orthorhombic ordered Sr0.5Ca0.5PdO3 [Amm2, orthorhombic]
functional: DFT-PBEsol
remark: doubtful
hole effective mass (harmonic mean over directions): 2.166 mₑ

rhombohedral Sr3Ca3SnS8 [R-3m, rhombohedral]
functional: r2SCAN+D3(BJ)-ATM
hole effective mass (harmonic mean over directions): 0.625 mₑ